beta-NaFeO2-type ZnGeN₂, beryllium substitutional on zinc, 1 out of 8
functional: HSE06 hybrid DFT
remark: doubtful: it includes the strain energy of another functional's geometry
ΔE_sub: -1.2 eV

Ta6W5Co (space group Immm)
functional: WC
electronic density of states near the Fermi level (within about 0.4 eV): 0.660 states/eV per atom

ScHf₃N₄ (space group Pm3̄m, cubic), neutral nitrogen vacancy (next to 4 Hf and 2 Sc), 32 atoms per supercell
functional: r2SCAN meta-GGA
average outward breathing displacement of the defect's nearest neighbours: 0.051 angstrom
maximum change in position of a host atom: 0.061 angstrom

Cr₃N (space group P312, trigonal), neutral interstitial helium, 24 atoms per supercell
functional: PBEsol+DMFT
largest long-lived d-shell local moment in the paramagnetic state: 0.433 μ_B
highest instantaneous on-site magnetic moment of the d electrons: 2.068 μ_B

Hf4ZrC2N3 (space group I4mm)
functional: DFT (PBEsol)
electronic density of states near the Fermi level (within about 0.2 eV): 0.247 states/eV per atom
isotropic shear modulus μ (Hill approximation): 192.7 GPa
Hill-averaged Young's modulus: 465.5 GPa
elastic stiffness constant C11: 514.2 GPa
elastic stiffness constant C12: 179.6 GPa
elastic stiffness constant C13: 102.4 GPa

B4 MgSe, iridium substitutional on magnesium, 1 out of 36
functional: r2SCAN meta-GGA
unit-cell parameter a: 4.218 angstrom
c lattice constant: 6.814 angstrom
mean dopant–neighbour distance over the 4 closest atoms: 2.521 angstrom
ΔV/V (per-atom volumes): -0.212 %

CoIrRu₁₆ (space group C2/m, monoclinic)
functional: WC
electronic density of states near the Fermi level (within about 0.4 eV): 1.087 states/eV per atom

Ti3Fe8Al (space group P3m1), Ta substituting for Ti (next to 1 Al, 12 Fe and 3 Ti), 1 in 9
functional: r2SCAN meta-GGA
remark: doubtful
ΔE_sub: 0.4 eV

K2NaBi (space group P63/mmc), (10-10) surface, 9.8 Å film
functional: MS0
CBM depth below vacuum: 2.3 eV

Tl₂MnSnCl₆(112̄0) surface (space group R3̄, rhombohedral), 11.1 Å thick film
functional: BEEF-vdW
remark: not the ground state
maximum local spin moment: 4.415 μ_B

BaYCuNiO5 (space group P4mm), neutral Y vacancy, 36-atom cell, from the pure elements
functional: N12
remark: doubtful: it includes the strain energy of another functional's geometry
formation energy E_f: 10.6 eV

Mg2Rh5GaB2 (space group P4/mbm), Zn substituting for Ga, 1 in 4
functional: DFT-LDA
remark: doubtful: it includes the strain energy of another functional's geometry
ΔE_sub: 0.6 eV

RuO₂ (space group P4₂/mnm, tetragonal), manganese substitutional on ruthenium, 1 out of 8
functional: r2SCAN meta-GGA
degree of spin polarisation around EF: 10.09 %
maximum local spin moment: 2.680 μ_B

BaLaPd2Sb2 (space group P-3m1), (11-20) surface, 6.8 Å film
functional: r2SCAN meta-GGA
WF: 3.8 eV

In₇GaSe₆S₂ (space group Pm, monoclinic), chlorine substitutional on sulfur (site 2 of 2), 1 out of 4
functional: r²SCAN+D3(BJ)
unit-cell parameter a: 6.850 angstrom
b: 3.977 angstrom
c lattice constant: 16.74 angstrom
mean dopant–neighbour distance over the 3 closest atoms: 2.751 angstrom
ΔV/V (per-atom volumes): 0.885 %

K2NiF4-type Ca₂SiO₄, bismuth substitutional on calcium, 1 out of 18
functional: BLYP
calculated widest gap in the density of states around EF: 3.548 eV
calculated E_LUMO − E_HOMO: 0.000 eV